When Mn2As in P4/nmm is calculated with PBEsol, the largest spin polarisation along any direction of a current that phonons alone scatter is 0.00 %, the size of the mean spin polarisation of a current that phonons alone scatter is 0.00 % and the phonon-limited resistivity at 300 K along the best direction is 130.24 μΩ cm.